Computed values

According to PBEsol ΔSCF on r2SCAN geometries, the (C$_{\mathrm{S}}$ + Re$_{\mathrm{Mo}}$) complex in 2H-molybdenum(IV) sulfide (P6$_3$/mmc, #194) (2H polytype, at the measured lattice, charge -1, atom: Re with 1 C at 1.97 Å and 5 S at 2.40 to 2.41 Å, part of the defect) (remark: such values missed their lab check, which had only other elements; the frozen core may make Re's shifts too large) has a Re 4f XPS chemical shift vs. Re on the Mo site (q = +1) of -1.05 eV.